DFT results

| crystal | symmetry | case | functional | remark | result |
|---|---|---|---|---|---|
| an O vacancy holding one H in amorphous In-Ga-Zn oxide (In:Ga:Zn = 10:1:1) | - | mean over sites | r²SCAN | a learned potential made the glass; not checked against measurements; the RPA puts such levels lower in energy; leaves out sites that trap nothing, so probably too deep for the whole film; some of its traps are shallow in r2SCAN, and may ionise in a larger cell | (+1/-1) transition level below the conduction band -1.23 eV; energy of the conduction band minimum relative to the (+1/-1) transition level, after any downhill hop at each charge -1.40 eV |
| β-Si3N4(0001) (NH2: 6.0 nm⁻², NH: 6.0 nm⁻²) | - | etch step (*N)SnF3 + H2O(g) → *NH + SnF3(OH)(g) (H2O breaking the last Sn-N back bond; once the site has reacted with 2 HF; Sn in place of the reacting Si atom; the site also has a dative bond to *NH; the site also has a dative bond to *NH2), 1.50 nm² supercell | rev-vdW-DF2//r2SCAN+rVV10 | not checked against measurements | initial-state adsorption energy E_ad (negative for binding) -0.51 eV; energy of reaction for infinitely separated reactants and products 1.32 eV; ΔE_r for the most favorable site identified (isolated reactants → isolated products) 1.19 eV; relative energy of the adsorbed product state (separated reactants = 0) -0.87 eV; desorption energy of the gas-phase product 2.19 eV |
| Zr(NMe2)4 adsorbed on α-cristobalite SiO2(101) with 4.9 Si-CH3 per nm² | - | intact molecule, surface coverage 0.61 nm^-2 | RPBE-D3//r2SCAN+rVV10 | not checked against measurements | adsorption energy, negative when adsorption is favourable -0.64 eV |
| gas-phase reaction Co(tmeda)Cl2 → CoCl2 + tmeda | - | tmeda: tetramethylethylenediamine | optB88-vdW//PBE0-D3(BJ) | not checked against measurements | 298 K enthalpy of reaction 193.3 kJ mol⁻¹ |
| orthorhombic yttrium fluoride | #62 | Sn substitutional on Y | r2SCAN with HSE06 band edges | the carriers may be the host's own; a charge may not be stable; this method missed its lab check | lowest thermodynamically stable charge state -3 e |
| bare (111) face of platinum | - | reaction Ru(tmm)(CO)3 → Ru(tmm)(CO)2* + CO* (Ru(tmm)(CO)3 = tricarbonyl(trimethylenemethane)ruthenium) at a full inhibitor layer of acetylacetone (enol) (bound by Hacac → C5H7O2* + ½ H2; 2.4 per nm²), less one molecule per cell,, 10 Pa gas pressure, 1.67 nm² cell | transition-state theory on rev-vdW-DF2//r2SCAN+rVV10 | not checked against measurements; with estimated vibrations | Arrhenius activation energy of the reaction from the adsorbed state at 250 °C 0.26 eV; common logarithm of the forward reaction rate coefficient (per second, from the adsorbed state) at 250 °C 10.6; lg(k_rev/s⁻¹), T = 250 °C 12.0; log10 of the site-normalized forward reaction rate in s⁻¹ at 250 °C, treating the reaction as irreversible 4.2 |
| wurtzite GaN | P63mc | vacancy of Ga, net spin 3 μB at charge 0 and 2 μB at charge -1 | DD-r2SCAN | the spin is unsure; the carrier changes its orbital on the way; the carrier moves to other atoms on the way, and a lower barrier may exist; such barriers missed their lab check, and real ones can be far lower | Marcus-theory energy barrier to hole capture, initial charge -1 0.64 eV |
| amorphous In-Ga-Zn oxide (In:Ga:Zn = 1:3:2) | - | Zn atom (bonded to 4 O; 2.57 Å from the defect) at an O vacancy holding two H (charge 0; as two H on metals; the missing O was bonded to 1 In, 1 Ga and 2 Zn; nearest metals Zn at 1.7 Å, Ga at 1.9 Å, Zn at 2.3 Å, In at 2.4 Å and Zn at 3.5 Å) | r²SCAN | not checked against measurements; a learned potential made the glass; with the core hole its sign may differ | initial-state contribution to the Zn 1s binding energy shift from the average over Zn atoms in the defect-free film 0.00 eV; change in the atom's initial-state Zn 1s binding energy on introducing the defect -0.01 eV |
| Ba-doped monoclinic Hf0.25Zr0.75O2 (P21/c) with Ba on 6.25% of cation sites and charge-compensating vacancies on 3.12% of O sites | - | 0 GPa, Zr23Hf7Ba2O62 quasirandom supercell, single configuration | PBEsol | not checked against measurements | shortest lattice parameter of the pseudocubic cell 5.105 angstrom; intermediate edge length of the pseudocubic cell 5.266 angstrom; long-axis lattice parameter of the pseudocubic cell 5.295 angstrom |
| intermediate in the aqueous oxidation of the Si-Si bond of SiH2(SiH3)-SiH3 (a cluster model of silicon) by ClO⁻ | - | 3 further explicit waters, etchant at 1 mol/L, multistep oxidation; at this point: adduct | ωB97M-V/SMD//B3LYP-D4 | - | Si-Si Wiberg bond order (bond to the leaving group) 0.98; central Si atomic charge (IAO) 0.36 e; IAO charge q(Si) of the leaving atom 0.35 e; Wiberg bond index (WBI) for the new Si-O bond 0.29 |
| Ru3YB2 | #191 | r²SCAN geometry | r²SCAN | - | (ρ₀λ)_a, constant mean free path 13.0 ×10⁻¹⁶ Ω m²; product of bulk resistivity and electron mean free path for current along c, with constant mean free path 8.63 ×10⁻¹⁶ Ω m²; ratio λ/⟨σ⟩ of mean free path to direction-averaged conductivity (constant λ) 11.1 ×10⁻¹⁶ Ω m² |
| Co/Si-terminated B20 CoSi(100) with a flat, clean surface | - | cut with its top layer 0.87 Å above the next (Co/Si) layer, primitive surface cell | r²SCAN | - | top-layer relaxation (negative inward) -18.9 % |
| reactant complex of the gas-phase ligand exchange Cu(iPr-amd) + BH3 → CuH + BH2N(C(CH3)(NCH(CH3)2))(CH(CH3)2) | - | singlet; iPr-amd: N,N'-diisopropylacetamidinate | ωB97X-D3(BJ) | - | B–N distance (bond formed in the reaction) 3.18 angstrom; Mayer bond order of the B–N bond formed in the reaction 0.13 |
| 2-atom Mo cluster on bare W-terminated WC(0001) | - | minimum-energy surface-parallel geometry | r2SCAN+rVV10 | - | minimum intra-cluster Mo-Mo bond length 2.26 angstrom; shortest distance to a surface W atom 2.52 angstrom; total Bader charge of the cluster -0.20 e; Σm_Hirshfeld over the cluster atoms (spin only) 0.0 μ_B; adhesion energy relative to the free cluster frozen in its supported geometry (positive = bound) 7.13 eV |
| amorphous In-Ga-Zn oxide (In:Ga:Zn = 2:3:1) | - | Ga atom (bonded to 4 O; 3.60 Å from the defect) at an O vacancy holding two H (charge 0; as two H on metals; the missing O was bonded to 2 In, 1 Ga and 1 Zn; nearest metals In at 1.8 Å, Ga at 2.1 Å, Zn at 2.4 Å, In at 2.4 Å and In at 3.4 Å) | HSE06 on r2SCAN geometries | such values missed their lab check; a learned potential made the glass | ⁷¹Ga C_Q -8.6 MHz |
| gas-phase dissociative electron attachment e⁻ + EtCOOH → CH3CHC(O)OH + H⁻ | - | parent molecule: propionic acid | CCSD(T)//ωB97X-D3(BJ) | not checked against measurements | thermodynamic energy threshold E_thr at 0 K 3.26 eV |
| AsH3/hydroxylated m-HfO2(-111), OH density 2.3 nm⁻² terminal and 2.3 nm⁻² bridging | - | intact molecule, surface coverage 0.76 nm^-2 | r2SCAN+rVV10 | - | net atoms-in-molecules (Bader) charge on the adsorbate 0.07 e; vacuum-level change caused by the adsorbate -0.26 eV |
| gas-phase dissociation AlCl(OtBu) → AlCl + OtBu | - | - | CCSD(T)//ωB97X-D3(BJ) | not checked against measurements | bond dissociation energy at 0 K 2.96 eV |
| H/GaN(000-1) | - | neutral Si atom on Ga's site, θ_H = 0.75 ML, cell area 1.05 nm² | rev-vdW-DF2//r2SCAN+rVV10 | r2SCAN+rVV10 missed its lab check; its electronic state is in doubt; the polar slab has an unscreened field | subsurface segregation energy from layer 6 to layer 2, negative if favored -0.19 eV |
| aluminum nitride | - | native N interstitial, charge -2, spin 1/2, about Cs symmetry, nucleus: Al with 5 N at 1.92 to 2.06 Å, 1.97 Å from the atom with the most spin | DD-PBE0 on HSE06 geometries | this charge is never the stable one; the isotropic part lacks core polarization | isotropic ²⁷Al HFCC 7.29 MHz; ²⁷Al dipolar hyperfine coupling b (A_∥ = a_iso + 2b) 4.96 MHz |
| otherwise H-covered Si(001)-2×1 with unrebonded SB steps | - | reaction GeH3* + H* → GeH2* + H2(g) (elimination from an adsorbed fragment; the group's H leaves with the other site's H) at two neighbouring atoms of a step's edge (Si-GeH3 and Si-H), 4.73 nm² cell | rev-vdW-DF2//r2SCAN+rVV10 | not checked against measurements | E_a 2.16 eV; reverse activation energy from an intermediate 0.17 eV |
| gaseous FeF2(CO)4⁺ | - | sextet, cation of: tetracarbonyldifluoroiron | r2SCAN-D4//ωB97X-D3(BJ) | a ground state's spin is unsure | electronic energy of the doublet state relative to the sextet state -0.43 eV |
| surface reaction Al(CH3)2Cl2* + TiCl3* → Ti(CH3)Cl3* + Al(CH3)Cl2* on the Al-terminated γ-TiAl(110) surface | - | - | RPBE//rev-vdW-DF2 | may include the slab's own magnetism; the saddle is only one stage's, and another may be higher; DFT didn't follow the whole path; the saddle is mainly another motion than the bond's breaking | activation energy relative to the separately adsorbed reactants 1.07 eV |
| (N2)_i in amorphous In–Ga–Zn–O (In:Ga:Zn = 5:1:6) | - | void-adjacent site, q = 0 geometry: N2 molecule, no metal bond on one N, d(N–Zn) = 2.46 Å for the other, E_F = E_CBM, referenced to gas-phase N2 | r²SCAN | a learned potential made the glass; not checked against measurements; without dispersion; one site in one model; includes a lasting rearrangement of the glass | formation energy of the defect in the 0 charge state 1.13 eV |